{"compound": "low-density amorphous InGaZnO4 (4.75 g/cm³)", "system": "O atom (bonded to 2 In and 2 Ga; 3.91 Å from the defect) at interstitial H (charge -1; as H on metal; nearest metals Ga at 1.6 Å, In at 2.9 Å, Zn at 2.9 Å, In at 3.1 Å and Zn at 3.1 Å)", "method": "DFT-r2SCAN", "remark": "such values missed their lab check; a learned potential made the glass; the structure isn't a minimum in HSE06; usually not the lowest form at this charge; includes a lasting rearrangement of the glass", "oxygen-17 quadrupolar coupling C_Q [MHz]": -3.51, "EFG asymmetry parameter η": 0.62}
{"compound": "dried a-SiO2 with strained, exposed Si sites and 1.4 free OH/nm²", "system": "reaction PCl3 → PCl2* + Cl* (opening one of the surface's Si-O bonds), in-plane cell area 1.45 nm²", "method": "optB88-vdW//r²SCAN+rVV10", "remark": "not checked against measurements; one patch of a glass that a learned potential made; the slab has a lower form", "E(adsorbed products) − E(separated reactants) [eV]": -1.60}